formula & system & method & remark & result \\
\hline
D022 Al3Ti(112) with one adsorbed C atom per cell & lateral cell area of 110 Å² & r²SCAN & - & average interfacial Al-C bond length (added atoms to substrate) 1.96 Å; average interfacial Ti-C bond length (added atoms to substrate) 2.17 Å \\
L12 Al3Zr(111) with one adsorbed C atom per cell & 116 Å² surface cell & r²SCAN & - & average interfacial Al-C bond length (added atoms to substrate) 1.96 Å; average interfacial Zr-C bond length (added atoms to substrate) 2.49 Å \\
D513 Cu2Al3(11-20) with one adsorbed C atom per cell & lateral cell area of 142 Å² & r²SCAN & - & average interfacial Al-C bond length (added atoms to substrate) 2.04 Å; average interfacial Cu-C bond length (added atoms to substrate) 2.02 Å \\
CsCl-structured RuAl(110) with a thin SiC capping layer made by melt-quenching & layer areal density 44 atoms/nm², average of 2 samples, 101 Å² in-plane cell & r²SCAN & a learned potential made the layer & average interfacial Al-C bond length (added atoms to substrate) 2.10 Å; average interfacial Al-Si bond length (added atoms to substrate) 2.63 Å; average interfacial Ru-C bond length (added atoms to substrate) 2.24 Å; average interfacial Ru-Si bond length (added atoms to substrate) 2.44 Å \\
CsCl-structured NiAl(110) with a thin SiC capping layer made by melt-quenching & layer areal density 43 atoms/nm², average of 2 samples, 93 Å² in-plane cell & r²SCAN & a learned potential made the layer & average interfacial Al-C bond length (added atoms to substrate) 2.05 Å; average interfacial Al-Si bond length (added atoms to substrate) 2.63 Å; average interfacial Ni-C bond length (added atoms to substrate) 2.12 Å; average interfacial Ni-Si bond length (added atoms to substrate) 2.40 Å \\
aluminum-terminated CsCl-type RuAl(100) surface after adsorption of one carbon atom per cell & lateral cell area of 142 Å² & r²SCAN & - & average interfacial Al-C bond length (added atoms to substrate) 2.05 Å; average interfacial Ru-C bond length (added atoms to substrate) 2.40 Å \\